DFT results

Compound  Case  Method  Remark  Mean F-Hf ICOHP for added F bonded to 2 Hf [eV]  Mean F-Hf bond order (ICOBI) for added F bonded to 2 Hf
fluorinated HfO2(-111) (monoclinic, rearranged, with F) + 0.8 adsorbed HF per nm²  A = 1.31 nm² per surface cell  r²SCAN+rVV10  a rebuilt layer, which a real surface needn't reach; from a provisional projection  -3.37  0.35